compound  symmetry  case  theory  remark  result  lab value
Ni₄ScH₄  I4/m  -  r²SCAN  -  heat of formation -0.24 eV per atom  -
BiHo₆SbO₆  Cm  -  r²SCAN  -  shear modulus 50 GPa; Young's modulus E 131 GPa  -
SrSn4  Cmcm  -  r²SCAN  -  solar absorptivity of a planar surface 24 %; localized surface plasmon resonance quality factor −ε_1/ε_2 at 532 nm 1.15; R(532 nm) 74 %; luminous transmittance in daylight (10 nm film) 21 %; polarization contrast in reflectance at 532 nm 18 points; intermediate principal plasma energy normalized to the largest 0.82  -
Au₂Ca₂Sr₃O₈  Fmmm  -  r²SCAN  -  mean atomic volume 14.3 Å³/atom  -
geikielite (MgTiO3)  R-3  -  a symmetry test for piezoelectricity  -  absolute value of the piezoelectric charge constant d_33 along the c axis 0.0 pC/N; highest piezoelectric coupling k² for thickness-longitudinal vibration 0.0 %; maximum longitudinal piezoelectric strain coefficient 0.0 pC/N; largest e_33 over all crystal orientations 0.00 C/m²; highest e31,f of a substrate-clamped film 0.00 C/m²; maximum piezoelectric voltage constant g_33 0 mV m/N  -
CsS₂O₄  P2₁/c  -  r²SCAN  -  maximum zone-center phonon frequency without the nonanalytic correction 1314 cm⁻¹; wavenumber of the most intense Raman band in the 120–400 cm⁻¹ region 228 cm⁻¹; Raman efficiency of the most intense line between 120 and 400 cm⁻¹ 75.9 10⁻⁹ per cm and steradian; total Raman efficiency S_tot in the 120–400 cm⁻¹ window without LO lines 209.0 10⁻⁹ per cm and steradian; integrated intensity of the strongest Raman peak between 120 and 400 cm⁻¹ relative to the whole spectrum 9 %  -
InMnAu₂  Fm-3m  -  r²SCAN  -  heat of formation -0.25 eV per atom  -
InCuPd₄Si  P4/mmm  -  GGA-PBEsol  -  line resistivity at 8 nm linewidth and 300 K (square cross-section) 19.1 μΩ cm  -
CaNiCu2Zn2  Amm2  -  r²SCAN  -  mean atomic volume 15.2 Å³/atom  -
Pb2YSbO6  Fm-3m  -  HSE  -  calculated minimum direct energy gap 3.61 eV  -
ZrOTe  P4/nmm  -  r²SCAN  -  magnetization M 0.00 μ_B/atom  -
PbZn(SCN)4  C2  -  r²SCAN  -  heat of formation 0.07 eV per atom  -
Au₃CaGe  P4/nmm  -  r²SCAN, from the optical spectrum  -  Drude plasma frequency 4.75 eV  -
Zr₂NS  P6₃/mmc  -  r²SCAN  -  mean atomic volume 15.0 Å³/atom  -
GaInSrP₂  P6₃mc  -  r²SCAN  -  electron DOS mass 0.16 mₑ; smallest principal value of the conduction-band effective mass tensor 0.16 mₑ; m*_e along the heaviest axis 0.18 mₑ; vertical energy gap from the conduction band edge to the next band up 0.36 eV; valence-band DOS effective mass 0.29 mₑ; hole effective mass in the lightest direction 0.08 mₑ  -
Ga₂Mg₂O₅  P2₁  -  r²SCAN  -  r2SCAN electronic dielectric constant 2.90  -
K₃SbS₄  I-43m  -  r²SCAN+rVV10  -  ρ_calc 2.72 g/cc; formation energy with respect to competing phases 6 meV atom⁻¹; cohesive energy E_c 3.31 eV per atom  -
ThSnSe  P4/nmm  -  GGA-PBEsol  -  line resistivity at 8 nm linewidth and 300 K (square cross-section) 31.6 μΩ cm  -
PtBa₃Te₂  Immm  -  r²SCAN+rVV10  without LO-TO splitting  highest phonon wavenumber at q = 0 (without LO–TO splitting) 121 cm⁻¹  -
Li2PdF4  P-1  -  r²SCAN  -  high-frequency dielectric constant ε_∞ 2.34; lowest optical phonon frequency ω_opt(Γ) 146 cm⁻¹; frequency of the highest optical mode at the Γ point (LO–TO splitting included) 635 cm⁻¹; total hyperbolic bandwidth 325 cm⁻¹; lowest polar phonon frequency 247 cm⁻¹  -
VO₂F  Pc  NM calculation  r²SCAN  -  ρ_calc 3.30 g/cc; cohesive energy E_c 5.44 eV per atom  -
CuTe  Cmcm  -  r²SCAN+rVV10  -  ρ_calc 6.72 g/cc; cohesive energy E_c 3.37 eV per atom; DOS(E_F) 0.366 per eV per atom  CuTe (Pmmn): cohesive energy 578 kJ/mol, or 3 eV per atom (heats of formation); CuTe (orthorhombic, Pmmn): density 7.09 g/cm³ (298 K)
Ti₅Mg₃C₂O₄  P3m1  -  r²SCAN  the magnetic order is undecided  largest atomic magnetic moment 0.16 Bohr magnetons; saturation magnetization 0.03 T; absolute value of the spin polarization at E_F 60 %; E(lowest non-FM order) − E(FM) 0.0 meV per magnetic atom  -
AsPS₃  C2  -  r²SCAN+D4  without LO-TO splitting  highest phonon wavenumber at q = 0 (without LO–TO splitting) 488 cm⁻¹  -
AgTe  P2₁/c  -  r²SCAN  -  magnetization M 0.00 μ_B/atom  -
BiF5  I4/m  -  r²SCAN+rVV10  -  ρ_calc 5.99 g/cc; formation energy with respect to competing phases -120 meV atom⁻¹; cohesive energy E_c 3.14 eV per atom  density 5.4 g/cm³ (tetragonal)
CuNaSe  P4/nmm  -  HSE  -  magnetization M 0.00 μ_B/atom  -
Th2Os3Al9  Cmcm  -  r²SCAN, Reuss's bound at 300 K  -  bulk modulus (Reuss bound) at 300 K calculated with r²SCAN 139.1 GPa  -
HgI₄  Cmcm  -  r²SCAN+rVV10  -  spectral width of the transparent region above the lowest plasmon frequency 0.00 eV; hyperbolic bandwidth 1.91 eV; C* (CIE L*C*h) 32; L* value 63; a* 20; CIE 1976 colour parameter b* 25  -
Ag₃Pt₂La  P6/mmm  element: La  PET-MAD, harmonic (on a structure that the potential relaxed and DFT didn't)  -  minimum optical mode frequency at Γ from a machine-learning force field (MLFF, imaginary modes negative) 38 cm⁻¹; highest Γ-point phonon frequency without LO-TO splitting (machine-learning potential) 240 cm⁻¹; phonon ω_min over cell-doubling q (ML potential, < 0 if imaginary) -8 cm⁻¹; frequency of the most unstable phonon mode with a machine-learned interatomic potential (negative, or 0 if all modes are stable) -8 cm⁻¹; upper limit of the phonon spectrum predicted by an ML potential 246 cm⁻¹  -
Au₂ThSi₂  I4/mmm  -  r²SCAN+rVV10  -  ρ_calc 11.95 g/cc; formation energy with respect to competing phases -4 meV atom⁻¹; cohesive energy E_c 5.30 eV per atom; DOS(E_F) 0.29 per eV per atom  -
SrAcAlGeO6  F-43m  -  HSE  -  magnetization M 0.00 μ_B/atom  -